Q: What does r²SCAN+rVV10 give for Al3Ni3Co(100) (Imm2) (4.0 Å film)?
A: The electronic density of states near the Fermi level (within about 0.2 eV) is 0.776 states/eV per atom, the spin polarization ratio near the Fermi energy is -33.34 % and the highest spin moment of any atom is 1.835 μ_B.

Task: estimate the DFT-r2SCAN result for Mo4V(001) (C2/m) (5.3 Å film).
Answer: electronic density of states near the Fermi level (within about 0.2 eV) 0.881 states/eV per atom

Q: What does r²SCAN+SOC give for PtIrGe2(010) (P21/m) (3.7 Å film)?
A: The electronic density of states near the Fermi level (within about 0.2 eV) is 0.560 states/eV per atom.

Task: estimate the r²SCAN+rVV10 result for Cu2PdSc2(101) (P4/mbm) (12.3 Å film).
Answer: electronic density of states near the Fermi level (within about 0.2 eV) 0.755 states/eV per atom

Task: estimate the HISS result for GaIrV(10-10) (P-62m) (18.6 Å film) (remark: doubtful: the cells may be in different spin or electronic states, so their differences needn't come from the stated change).
Answer: electronic density of states near the Fermi level (within about 0.2 eV) 0.356 states/eV per atom

Q: What does DFT-PBEsol give for MoUC2(001) (Pnma) (11.0 Å film)?
A: The electronic density of states near the Fermi level (within about 0.2 eV) is 1.112 states/eV per atom.

Q: What does DFT-HSE06 give for Al2CoFe4(0001) (R-3m) (17.3 Å film)?
A: The electronic density of states near the Fermi level (within about 0.2 eV) is 0.365 states/eV per atom, the spin polarization ratio near the Fermi energy is -32.91 % and the highest spin moment of any atom is 3.049 μ_B.

Q: What does DFT-PBEsol give for Bi4Y5S(110) (I4/m) (6.8 Å film)?
A: The electronic density of states near the Fermi level (within about 0.2 eV) is 0.433 states/eV per atom.

Task: estimate the vdW-DF-cx result for ZrSc5P6(010) (C2/m) (16.7 Å film).
Answer: electronic density of states near the Fermi level (within about 0.2 eV) 0.233 states/eV per atom

Q: What does DFT (LDA) give for Ni3Sb2As2(010) (P21/c) (15.9 Å film)?
A: The electronic density of states near the Fermi level (within about 0.2 eV) is 0.565 states/eV per atom.

Q: What does r²SCAN+rVV10 give for RuY2Ca(110) (P4/mmm) (9.6 Å film)?
A: The electronic density of states near the Fermi level (within about 0.2 eV) is 0.917 states/eV per atom.

Task: estimate the DFT-PBEsol result for the (100) surface of SrCo2Ga5 (Immm) (9.9 Å film).
Answer: electronic density of states near the Fermi level (within about 0.2 eV) 0.648 states/eV per atom